Computed values

| formula | case | method | remark | result |
|---|---|---|---|---|
| polar orthorhombic (Pca21) Hf0.5Zr0.5O2 with Ca on 6.25% of the cation sites and compensating vacancies on 3.12% of the O sites | (001) film, +2% biaxial strain, Hf15Zr15Ca2O62 SQS cell, single domain, axis 1 = long axis, axis 3 ∥ P (fluorite reference) | LDA | not checked against measurements | out-of-plane d33,f of a substrate-clamped film -5.25 pm/V |
| Ge-doped polar orthorhombic Hf0.5Zr0.5O2 (Pca2₁) with Ge on 9.38% of cation sites | no applied stress, random alloy modelled by one Zr15Hf14Ge3O64 SQS, single-domain, axis convention: 1 the longest axis, 3 parallel to P on the fluorite-referenced branch | HSE06 | not checked against measurements; the polar phase is strongly distorted | d33,f (clamped film, along c) -8.35 pm/V |
| polar orthorhombic (Pca21) ZrO2 with Sc on 6.25% of the cation sites and compensating vacancies on 1.56% of the O sites | (111) film, -2% biaxial strain, Zr30Sc2O63 SQS cell, single domain, axis 1 = long axis, axis 3 ∥ P (fluorite reference) | LDA | not checked against measurements | out-of-plane d33,f of a substrate-clamped film -2.72 pm/V |
| gadolinium-doped wurtzite AlN (8.33% of cation sites) | (0001) film, +2% biaxial strain, one Al44Gd4N48 SQS, single-domain | r2SCAN | the same calculation in r2SCAN+rVV10 missed its lab check | out-of-plane d33,f of a substrate-clamped film 6.79 pm/V |
| wurtzite GaN with Ca on 8.33% of the cation sites and Zr on 8.33% of the cation sites | (0001) film at 0% biaxial strain, one quasi-random Ga40Ca4Zr4N48 cell, single domain | LDA | the same calculation in r2SCAN+rVV10 missed its lab check | out-of-plane d33,f of a substrate-clamped film 4.04 pm/V |
| polar orthorhombic (Pca21) ZrO2 with Gd on 6.25% of the cation sites and compensating vacancies on 1.56% of the O sites | (111) film, +2% biaxial strain, Zr30Gd2O63 SQS cell, single domain, axis 1 = long axis, axis 3 ∥ P (fluorite reference) | r2SCAN | not checked against measurements; functionals disagree widely | out-of-plane d33,f of a substrate-clamped film 2.60 pm/V |
| lanthanum-doped wurtzite Al0.67Sc0.33N (8.33% of cation sites) | (0001) film, +2% biaxial strain, one Al28Sc16La4N48 SQS, single-domain | PBEsol | the same calculation in r2SCAN+rVV10 missed its lab check | out-of-plane d33,f of a substrate-clamped film 19.77 pm/V |
| polar orthorhombic (Pca21) Hf0.5Zr0.5O2 with Mg on 3.12% of the cation sites and compensating vacancies on 1.56% of the O sites | (001) film at +2% biaxial strain, one quasi-random Zr16Hf15MgO63 cell, single domain, axis 1 the long one and 3 along the polarization as counted from fluorite | LDA | not checked against measurements | out-of-plane d33,f of a substrate-clamped film -5.75 pm/V |
| polar orthorhombic (Pca21) ZrO2 with In on 6.25% of the cation sites and compensating vacancies on 1.56% of the O sites | (001) film at 0% biaxial strain, one quasi-random Zr30In2O63 cell, single domain, axis 1 the long one and 3 along the polarization as counted from fluorite | r2SCAN | not checked against measurements | out-of-plane d33,f of a substrate-clamped film -3.18 pm/V |
| wurtzite AlN with La on 16.7% of the cation sites | (0001) film at +1% biaxial strain, one quasi-random Al40La8N48 cell, single domain | LDA | the same calculation in r2SCAN+rVV10 missed its lab check | out-of-plane d33,f of a substrate-clamped film 5.46 pm/V |
| polar orthorhombic (Pca21) ZrO2 with Ca on 3.12% of the cation sites and compensating vacancies on 1.56% of the O sites | (001) film, +3% biaxial strain, Zr31CaO63 SQS cell, single domain, axis 1 = long axis, axis 3 ∥ P (fluorite reference) | r2SCAN+rVV10 | not checked against measurements | out-of-plane d33,f of a substrate-clamped film -8.05 pm/V |
| polar orthorhombic (Pca21) ZrO2 with Be on 3.12% of the cation sites and compensating vacancies on 1.56% of the O sites | (111) film, -2% biaxial strain, Zr31BeO63 SQS cell, single domain, axis 1 = long axis, axis 3 ∥ P (fluorite reference) | LDA | not checked against measurements | out-of-plane d33,f of a substrate-clamped film -3.21 pm/V |
| wurtzite-type AlN with zinc substituted on 8.33% and zirconium on 8.33% of the cation sites | (0001) film, +1% biaxial strain, one Al40Zn4Zr4N48 SQS, single-domain | PBEsol | the same calculation in r2SCAN+rVV10 missed its lab check | out-of-plane d33,f of a substrate-clamped film 7.80 pm/V |
| Sn-doped polar orthorhombic HfO2 (Pca2₁) with Sn on 6.25% of cation sites | (111) film, +2% biaxial strain, Hf30Sn2O64 SQS cell, single domain, axis 1 = long axis, axis 3 ∥ P (fluorite reference) | LDA | not checked against measurements | out-of-plane d33,f of a substrate-clamped film -0.94 pm/V |
| polar orthorhombic (Pca21) HfO2 with Y on 6.25% of the cation sites and compensating vacancies on 1.56% of the O sites | (111) film, +2% biaxial strain, Hf30Y2O63 SQS cell, single domain, axis 1 = long axis, axis 3 ∥ P (fluorite reference) | PBEsol | not checked against measurements | out-of-plane d33,f of a substrate-clamped film 0.28 pm/V |
| boron-doped wurtzite Al0.67Sc0.33N (16.7% of cation sites) | (0001) film, -1% biaxial strain, one Al24Sc16B8N48 SQS, single-domain | r2SCAN+rVV10 | this method missed its lab check | out-of-plane d33,f of a substrate-clamped film 9.41 pm/V |
| polar orthorhombic (Pca21) ZrO2 with Sr on 3.12% of the cation sites and compensating vacancies on 1.56% of the O sites | (111) film, -1% biaxial strain, Zr31SrO63 SQS cell, single domain, axis 1 = long axis, axis 3 ∥ P (fluorite reference) | r2SCAN+rVV10 | not checked against measurements | out-of-plane d33,f of a substrate-clamped film -3.65 pm/V |
| scandium-doped wurtzite AlN (16.7% of cation sites) | (0001) film, +1% biaxial strain, one Al40Sc8N48 SQS, single-domain | r2SCAN+rVV10 | not checked against measurements | out-of-plane d33,f of a substrate-clamped film 8.82 pm/V |
| wurtzite-type AlN with calcium substituted on 33.3% and tantalum on 16.7% of the cation sites | 0 GPa, Al24Ca16Ta8N48 quasirandom supercell, single configuration, one polar domain | r2SCAN+rVV10 | this method missed its lab check; functionals disagree widely | d33,f (clamped film, along c) 15.38 pm/V |
| lanthanum-doped wurtzite GaN (33.3% of cation sites) | (0001) film, -3% biaxial strain, one Ga32La16N48 SQS, single-domain | r2SCAN+rVV10 | this method missed its lab check; functionals disagree widely | out-of-plane d33,f of a substrate-clamped film -2.72 pm/V |
| wurtzite AlN with Sc on 8.33% of the cation sites | (0001) film at +3% biaxial strain, one quasi-random Al44Sc4N48 cell, single domain | PBEsol | not checked against measurements | out-of-plane d33,f of a substrate-clamped film 12.29 pm/V |
| polar orthorhombic (Pca21) ZrO2 with Y on 6.25% of the cation sites, Ti on 3.12% of the cation sites and compensating vacancies on 1.56% of the O sites | stress-free, one quasi-random Zr29Y2TiO63 cell, single domain, axis 1 the long one and 3 along the polarization as counted from fluorite | HSE06 | not checked against measurements; functionals disagree widely | d33,f (clamped film, along c) -13.49 pm/V |
| yttrium-doped wurtzite GaN (8.33% of cation sites) | (0001) film, -2% biaxial strain, one Ga44Y4N48 SQS, single-domain | r2SCAN | the same calculation in r2SCAN+rVV10 missed its lab check | out-of-plane d33,f of a substrate-clamped film 1.97 pm/V |
| scandium-doped wurtzite GaN (50% of cation sites) | (0001) film, 0% biaxial strain, one Ga24Sc24N48 SQS, single-domain | r2SCAN+rVV10 | this method missed its lab check | out-of-plane d33,f of a substrate-clamped film 18.40 pm/V |